DFT results

Q: What does HSE06 on r2SCAN geometries give for an O atom (bonded to 2 Ga and 2 Zn; 2.95 Å from the defect) at interstitial H (charge +1; as a hydroxyl; nearest metals Zn at 2.5 Å, Ga at 2.7 Å, In at 2.8 Å, Zn at 3.0 Å and Zn at 3.1 Å) in amorphous In-Ga-Zn-O (In:Ga:Zn = 1:3:6) (remark: such values missed their lab check; a learned potential made the glass; the sign means little, as η is near 1)?
A: The ¹⁷O quadrupole coupling constant (C_Q) is -3.48 MHz.

Q: What does r2SCAN give for an O atom (bonded to 1 In, 2 Ga and 1 Zn; 2.79 Å from the defect) at an O vacancy holding one H (charge -1; as H on metal; the missing O was bonded to 1 In, 1 Ga and 2 Zn; nearest metals Zn at 1.6 Å, Ga at 1.7 Å, Zn at 2.0 Å, In at 2.6 Å and Zn at 3.2 Å) in amorphous In-Ga-Zn-O (In:Ga:Zn = 4:2:3) (remark: such values missed their lab check; a learned potential made the glass; it may ionize in a larger cell; metals trap two of the electrons, and in HSE06 such forms are almost never as stable as charge +1)?
A: The ¹⁷O quadrupole coupling constant (C_Q) is -1.92 MHz and the quadrupolar asymmetry parameter η$_{Q}$ is 0.60.

Q: What does r2SCAN give for an O atom (bonded to 3 In and 1 Ga; to 3 In without the defect; 3.83 Å from the defect) at interstitial H (charge -1; as a hydroxyl; nearest metals In at 2.5 Å, In at 2.7 Å, In at 2.8 Å, In at 3.2 Å and In at 3.3 Å) in amorphous In-Ga-Zn-O (In:Ga:Zn = 4:1:1) (remark: such values missed their lab check; a learned potential made the glass; metals trap two of the electrons, and in HSE06 such forms are almost never as stable as charge +1; includes a lasting rearrangement of the glass)?
A: The ¹⁷O quadrupole coupling constant (C_Q) is 2.86 MHz and the quadrupolar asymmetry parameter η$_{Q}$ is 0.54.

Q: What does r2SCAN give for an O atom (bonded to 1 In, 1 Ga and 1 Zn at 1.83 to 2.14 Å) in amorphous In-Ga-Zn oxide (In:Ga:Zn = 2:1:3) (defect-free, quenched sample 4) (remark: such values missed their lab check; a learned potential made the glass; the sign means little, as η is near 1)?
A: The ¹⁷O quadrupole coupling constant (C_Q) is 3.97 MHz and the quadrupolar asymmetry parameter η$_{Q}$ is 0.96.